## isolated Mg atom adsorbed on the bare Ta termination of θ-TaN(0001)
rev-vdW-DF2 results
shortest adatom–Ta bond length at the global-minimum site: 2.90 Å
zad − z_top(clean) at the lowest-energy site: 2.33 Å
Bader partial charge at the energetically preferred site: 0.97 e
magnitude of the Hirshfeld atomic spin population N↑ − N↓ of the adatom at the minimum-energy site: 0.00 Bohr magnetons

## Cu monomer on Ta(110) with a quarter of the first-layer atoms replaced by Pb
r2SCAN+rVV10 results
remark: the added element's arrangement is assumed
shortest interatomic distance to Ta at the top of the lowest hopping barrier: 2.41 Å
adatom z coordinate at the saddle point of the easiest hop, with the clean surface's topmost atom at z = 0: 1.48 Å
q_Bader at the saddle point of the easiest hop: -0.25 e
adatom spin moment magnitude (Hirshfeld) at the lowest-barrier hopping saddle point: 0.00 Bohr magnetons